Calculated properties

Compound	Space group	Theory	Result
Sr2Ca2Ni3C5	C2/m	r²SCAN	elastic constant (C46) -2.2 GPa
Fr2NaAcBr6	Fm-3m	r²SCAN+rVV10	mean Bader charge (Fr) 0.88 e; mean Bader charge (Na) 0.87 e; mean Bader charge (Ac) 2.14 e; mean Bader charge (Br) -0.80 e
CaMoF6	R-3	r²SCAN+U	magnetisation 0.18 T
Y2Pd2O7	Fd-3m	r²SCAN shifted to the HSE06 gap	refractive index at long wavelengths 2.58; electronic permittivity 6.65; refractive index at 589 nm 2.78; Abbe number 9.8; onset of direct absorption at 1 per μm 3.13 eV; theoretical onset above band gap 0.47 eV
Na2Mn2VSe4	C2/m	r²SCAN	energy above hull 33 meV/atom; cohesive energy 3.69 eV/atom; density 4.42 g/cm³
RhPdAuSn	Pmmm	r²SCAN	reflectance (450 nm) 51 %; reflectance (550 nm) 54 %; reflectance (633 nm) 58 %; reflectance (650 nm) 59 %
K3BiZn2O6	C2/m	r²SCAN	volume 13.7 Å³/atom
CsPH2Cl8	P-1	r²SCAN+rVV10	electron density of states mass 2.5 m_e; effective density of conduction states at 300 K 9.8e+19 per cm³; distance to the next conduction band 3.33 eV; hole mass 9.3 m_e; hole density of states mass 9.0 m_e; effective density of valence states at 300 K 6.7e+20 per cm³